DFT results

A Ge atom (bonded to 3 Ge at 2.48 to 2.50 Å; 0.0 Å from the defect's centre; 0.5 Å into the Ge from the interface) at a Ge dangling bond (backed by three Ge) (charge -1; 0.5 Å into the Ge from the interface) in a stack of Ge(110) with an overlayer of GeO2 was studied in hybrid DFT (HSE06) (remark: one small model of the interface), where its ground-state IAO charge of Ge equals -0.09 e.
A Ge atom (bonded to 3 Si at 2.40 to 2.69 Å and 1 Ge at 2.45 Å; 3.5 Å from the defect's centre; 4.7 Å into the Si0.5Ge0.5 from the interface) at a Ge vacancy (charge -2; 2.1 Å into the Si0.5Ge0.5 from the interface) in a stack of coherent epitaxial Si0.5Ge0.5 film on Si(001) was studied in hybrid DFT (HSE06) (remark: one small model of the interface), where its ground-state IAO charge of Ge equals -0.17 e.